Computed values

HSE06 hybrid DFT gives V_N near the Si3N4/Al0.25Ga0.75N interface on the polar faces of Al0.25Ga0.75N (depth 2.3 Å in a-Si3N4 from interface 2 with the N face (000-1) of Al0.25Ga0.75N, site with 3 Si neighbours) (remark: one site in one model; a metastable level; the glass itself may hold the carrier; a nearby site is lower; a lower state of another sort isn't counted; the defect moves or rebonds away from this site; this method missed its lab check) a trap energy E_T − E_v in Al0.25Ga0.75N band-edge reference, vertical transition 0 → +1 of 1.74 eV, a structural relaxation energy after vertical charging, q = 0 to q = +1 of 1.31 eV and a mass-weighted structural difference between the equilibrium geometries in charge states +1 and 0 of 3.1 amu^½ Å.
HSE06 hybrid DFT gives missing O atom near the interface of an Al2O3 film on Al0.25Ga0.75N(0001) (depth 1.7 Å in a-Al2O3 from interface 2 with the N face (000-1) of Al0.25Ga0.75N, site with 3 Al neighbours) (remark: one site in one model; a metastable level; the defect moves or rebonds away from this site; this method missed its lab check; includes rebonding) a trap energy E_T − E_v in Al0.25Ga0.75N band-edge reference, vertical transition +1 → 0 of 3.69 eV, a structural relaxation energy after vertical charging, q = +1 to q = 0 of 1.52 eV, a trap energy E_T − E_v in Al0.25Ga0.75N band-edge reference, vertical transition 0 → +1 of 0.46 eV, a structural relaxation energy after vertical charging, q = 0 to q = +1 of 1.72 eV and a mass-weighted structural difference between the equilibrium geometries in charge states +1 and 0 of 3.3 amu^½ Å.